compound	system	functional	remark	E_mix (reference: InGaSe2 and InGaTe2 sheets of the same type) [meV/atom]
ordered In0.5Ga0.5Te0.5Se0.5	nanosheet	LDA	doubtful: it includes the strain energy of another functional's geometry	9.736